Simulation summary

At the r²SCAN level, an O atom (bonded to 1 In, 1 Ga and 1 Zn; 3.43 Å from the defect) at an O vacancy (charge 0; the missing O was bonded to 3 In; nearest metals In at 1.7 Å, In at 1.8 Å, In at 2.1 Å, Zn at 3.1 Å and In at 3.2 Å) in amorphous InGaZnO4 (remark: such values missed their lab check; a learned potential made the glass) shows a ¹⁷O NMR quadrupolar coupling parameter C_Q of 4.79 MHz and a quadrupolar asymmetry of 0.82.
According to PBEsol, B at the bcc Mo Σ9 (114)[1-10] symmetric tilt GB (1 solute atom per 0.84 nm²) (remark: only its sign in r2SCAN was checked against measurements) has a Rice-Wang change in cleavage work per impurity atom (negative when embrittling), impurity at its minimum-energy site on either cleaved surface of 0.55 eV.
According to r²SCAN, interstitial O at the metastable form of the coincidence interface of tetragonal MoSi2(110) with O-terminated α-quartz SiO2(0001) (1.59 nm² of interface per solute atom, surface cell ratio 9:7, relative rotation 19°, residual SiO2 strain 4.4% / 4%) (remark: not checked against measurements; an idealized interface, with no sites tried inside the SiO2; the partner has distorted; the clean interface may be only metastable; the host has moments that may be an artifact) has a segregation energy for the energetically preferred site, interstitial solute in bulk MoSi2 as reference (negative = stable segregation) of -5.34 eV.
According to PBEsol on r2SCAN geometries, the coherent (111) twin boundary in ZnSe [F-43m, No. 216] (rotation twin, in-plane biaxial strain of −2%) has an electron potential-energy step across the fault, towards the cation face of -0.003 eV.
According to PBEsol ΔSCF on HSE06 geometries, the mean line of the regular Si atoms inside the amorphous SiO2 on the channel's upper face in a stack of HfO2/SiO2:N/Si(001) (remark: one small model of the interface; the frozen core made Si's shifts 12% too large in test molecules; includes this model's interface dipole) has a silicon 2p binding energy minus its average over the interior of the Si layer of 3.36 eV.
According to scalar-relativistic PBE0, an isolated neutral Co–Ba atom pair (lowest state found, referenced to the free atoms) (remark: not checked against measurements) has a potential energy of interaction with the atoms 2.2 Å apart of -0.674 eV.
At the transition-state theory on r2SCAN+rVV10 level, Mo(CO)6 adsorbed on a full inhibitor layer of butyltrihydroxysilane (bound by Si(nBu)(OH)3 + NH2* → SiC4H11O3* + NH3; 3.4 per nm²) on a-Si3N4 slab terminated by NH2 (4.3 nm⁻²) and NH (4.3 nm⁻²) (supercell area 1.16 nm², p_gas = 10 Pa) (remark: not checked against measurements; one patch of a glass that a learned potential made; the slab has a lower form; with estimated vibrations) shows a common logarithm of the fraction of sites occupied by the intact molecule at equilibrium at 250 °C, disregarding reactions of -8.7.
According to r2SCAN+rVV10, Cu_4 cluster on the clean ZrN(100) surface (best structure from the search, no reaction with the substrate) (remark: this method missed its lab check; the flat form isn't level) has an energy released per atom when isolated adatoms aggregate into the cluster (positive if exothermic) of 0.66 eV, an E_(N−1) + E1 − EN (adsorbed clusters and isolated adatom) of 1.19 eV, a formation energy per atom with respect to bulk metal of 1.00 eV, a binding energy per atom relative to free atoms (positive = bound) of 3.14 eV and a binding energy relative to separate adsorbed clusters of 2 and 2 atoms (positive if bound) of 1.16 eV.